DFT results

[r2SCAN+rVV10] Ag2SbTe (#187): ρ = 8.02 g cm⁻³, E_hull (compound itself excluded from the hull) = 134 meV atom⁻¹, E_coh per atom = 2.84 eV per atom, total DOS at the Fermi energy = 0.46 per eV per atom